{"formula": "V_O + 2 F near the m-HfO2(001)/a-SiO2 interface", "case": "distance to interface 1 = 5.9 Å, in m-HfO2", "xc": "r2SCAN meta-GGA", "remark": "one site in one model; its depth differs with its charge; not checked against measurements", "binding energy (positive if bound) relative to 2 free F atoms (Fermi level at the CBM of monoclinic HfO2) [eV]": 12.06}